Calculated properties

compound; system; functional; remark; result
the aqueous cleavage of the Si-H bond of SiH(SiH3)2-H (a cluster model of silicon) by HF; no further explicit waters, etchant at 1 mol/L, direct path with no adduct; ωB97M-V/C-PCM//B3LYP-D4; this method missed its lab check; "Gibbs free energy barrier at 25 °C (largest rise from the reactants or any preceding minimum) 172.4 kJ mol⁻¹; log10 of the pseudo-first-order Eyring rate constant per bond in s⁻¹ at 25 °C and 1 mol/L etchant -17.4"
amorphous Al2O3 on an amorphous InGaZnO4 substrate; "O atom (bonded to 1 Al at 1.77 Å and 2 In at 2.02 to 2.15 Å; 3.1 Å from the defect's centre; 2.0 Å into the amorphous InGaZnO4 from the interface) at an O vacancy with added S (charge 0; 1.6 Å into the amorphous InGaZnO4 from the interface) in a stack"; HSE06 ΔSCF; "atoms' shifts narrowly missed their lab check; one small model of the interface"; O 1s binding energy shift relative to the average inside the defect-free amorphous InGaZnO4 -0.79 eV